Simulation summary

bare Co(0001) surface, surface Co atom (bonded to 9 Co, and to O of the adsorbate; 0.1 Å above the adsorbate-free surface's top heavy atom; one of 2 alike) beside the adsorbed product of the step OH* → O* + H* (earlier: OH is adsorbed alone), coverage 1.19 per nm² by RPBE ΔSCF on r2SCAN+rVV10 geometries (remark: its calibration, in a metal, may not carry over; the product may have lower forms; about the mean of a spin-split line) => Co 2p3/2 core-level binding energy relative to E<sub>F</sub> (calibrated against one experimental peak) 778.32 eV